{"formula": "Al2B2N2AsP", "sg": "P-6m2", "xc": "PBE+D3(BJ)", "remark": "without LO-TO splitting", "top optical phonon [cm-1]": 1011}
{"formula": "Zn2SeTe", "sg": "P3m1", "xc": "Stillinger-Weber (force field)", "remark": "without LO-TO splitting", "top optical phonon [cm-1]": 319}
{"formula": "Cu2TaNbO6", "sg": "R3, rhombohedral", "xc": "MACE-MPA-0 (machine-learned potential)", "remark": "without LO-TO splitting", "top optical phonon [cm-1]": 772}
{"formula": "CaTi2SnO6", "sg": "Fm-3m, cubic", "xc": "DFT-PBEsol", "remark": "without LO-TO splitting", "top optical phonon [cm-1]": 850}